[TASK on r2SCAN+rVV10 geometries] HfS2:N (space group P-3m1) with N substituting 1.04% of S, [N_S] = 3.1×10²⁰ cm⁻³, layered bulk crystal, periodic neutral dopants, pristine r2SCAN+rVV10 cell, no SOC (remark: not checked against measurements): doping-induced energy shift of the bottom level of the split CB edge manifold = -0.042 eV, unfolding weight of the lowest-energy CBM sublevel = 77 %, dopant-induced shift of the second-lowest CBM sublevel = 0.350 eV, spectral weight of the second-lowest level of the split conduction band edge = 13 %
[TASK on r2SCAN geometries] crystalline InGaZnO4 (R3m) at a substitutional Ge doping level of 3.1×10²¹/cm³ (Zn-site fraction 25%), crystalline, separate Ga and Zn layers, periodic dopants (q = 0, site sym. m), undoped r2SCAN cell, w/o SOC (remark: not checked against measurements; the host is distorted throughout the cell; the conduction band edge is ill-defined): doping-induced energy shift of the bottom level of the split CB edge manifold = -1.595 eV, unfolding weight of the lowest-energy CBM sublevel = 33 %, dopant-induced shift of the second-lowest CBM sublevel = 0.780 eV, spectral weight of the second-lowest level of the split conduction band edge = 59 %
[HSE06 on r2SCAN geometries] AlN:Te (P63mc, [Te] = 1.3×10²¹ cm⁻³, 2.78% of N sites), neutral dopant array, unrelaxed cell (undoped r2SCAN lattice), site symmetry m, SOC off (remark: not checked against measurements): majority-spin energy shift due to doping of the lowest-lying state of the split conduction band bottom = -1.764 eV, spectral weight of the lowest sublevel of the split conduction band edge (majority spin) = 13 %, shift ΔE of the second-lowest CBM-derived majority-spin level upon doping = -0.011 eV, spectral weight of the second-lowest level into which the conduction band edge splits, majority spin = 66 %, doping-induced shift of the third-lowest level into which the conduction band edge splits, majority spin = 0.839 eV, percentage spectral weight of the third-lowest split CBM level, majority-spin channel = 7 %
[HSE06 on r2SCAN geometries] N-substituted InAs (F-43m, As-site dopant fraction 6.25%, dopant concentration 1.1×10²¹ cm⁻³), regular array of uncharged dopant atoms, r2SCAN+rVV10-optimized cell of the undoped host, spin-orbit effects omitted (remark: not checked against measurements; the doped cell's gap is inverted; the doped cell is a semimetal): doping-induced energy shift of the bottom level of the split CB edge manifold = -0.508 eV, unfolding weight of the lowest-energy CBM sublevel = 85 %, dopant-induced shift of the second-lowest CBM sublevel = 1.816 eV, spectral weight of the second-lowest level of the split conduction band edge = 8 %
[TASK on r2SCAN geometries] crystalline InGaZnO4 (R3m) at a substitutional Tl doping level of 3.1×10²¹/cm³ (Zn-site fraction 25%), Ga and Zn ordered into separate layers, periodic impurities in the neutral charge state, lattice vectors from r2SCAN before doping, SOC off (remark: not checked against measurements; its carriers are neither clearly free nor bound; the conduction band edge is ill-defined): majority-spin energy shift due to doping of the lowest-lying state of the split conduction band bottom = -1.003 eV, spectral weight of the lowest sublevel of the split conduction band edge (majority spin) = 72 %, shift ΔE of the second-lowest CBM-derived majority-spin level upon doping = 1.434 eV, spectral weight of the second-lowest level into which the conduction band edge splits, majority spin = 26 %
[r²SCAN] GaP (F-43m) with C replacing 1.56% of the Ga atoms (3.9×10²⁰ cm⁻³), periodic dopants in the neutral charge state, lattice vectors of the r2SCAN-relaxed undoped host, spin-orbit effects omitted (remark: not checked against measurements): doping-induced energy shift of the bottom level of the split CB edge manifold = -0.047 eV, unfolding weight of the lowest-energy CBM sublevel = 66 %, dopant-induced shift of the second-lowest CBM sublevel = 0.113 eV, spectral weight of the second-lowest level of the split conduction band edge = 23 %
[r²SCAN] AlN:Ge (P63mc, [Ge] = 1.3×10²¹ cm⁻³, 2.78% of Al sites), periodic dopants in the neutral charge state, lattice vectors of the r2SCAN-relaxed undoped host, spin-orbit effects omitted (remark: not checked against measurements; the conduction band edge is ill-defined): ΔE on doping of the lowest split CBM level (minority spin) = -0.543 eV, spectral weight of the lowest component of the split conduction band minimum in the minority-spin channel = 53 %, ΔE on doping, 2nd-lowest split CBM level (minority spin) = 0.435 eV, 2nd-lowest Ec sublevel spectral weight (minority spin) = 46 %
[TASK on r2SCAN geometries] β-Ga2O3 (C2/m) with substitutional As_Ga at a concentration of 3.2×10²¹ cm⁻³ (8.33% of Ga sites), ordered array of neutral impurities, 6 nearest-neighbor O, pure host's r2SCAN lattice, local symmetry Cs, spin-orbit coupling neglected (remark: not checked against measurements; the conduction band edge is ill-defined): doping-induced energy shift of the bottom level of the split CB edge manifold = -2.637 eV, unfolding weight of the lowest-energy CBM sublevel = 28 %, dopant-induced shift of the second-lowest CBM sublevel = 0.573 eV, spectral weight of the second-lowest level of the split conduction band edge = 69 %